- orthorhombic Ti₅Ge₃ (Fmmm), neutral V(Ti) center (11-fold site), calculated in a cell of 32 atoms: DFT-r2SCAN mean outward shift of the defect site's first shell of neighbours -0.001 Å, largest shift of a host atom 0.126 Å
- tetragonal CrPd₁₄Te (P4/mmm), neutral V(Pd) center (site 4 of 5), calculated in a cell of 32 atoms: DFT-r2SCAN mean outward shift of the defect site's first shell of neighbours -0.054 Å, largest shift of a host atom 0.096 Å
- trigonal Hf₈Al₄CN₃ (P3̄m1), neutral V(Hf) center (site 4 of 4), calculated in a cell of 48 atoms: DFT-r2SCAN mean outward shift of the defect site's first shell of neighbours 0.095 Å, largest shift of a host atom 0.108 Å
- tetragonal La₂Pd₂In (P4/mbm), neutral V(La) center, calculated in a cell of 30 atoms: DFT-r2SCAN mean outward shift of the defect site's first shell of neighbours -0.059 Å, largest shift of a host atom 0.145 Å